crystal & system & method & remark & energy relative to bulk rutile (P42/mnm) and isolated H$_{2}$O at 0 K [meV per cation] \\
\hline
a free-standing (001) film of 10 cation layers cut from rutile (P42/mnm) GeO2 & 2×2 cell, with 8 H2O taken up on each face per 78 Å² cell & PBEsol on r2SCAN+rVV10 geometries & not checked against measurements & -135.9 \\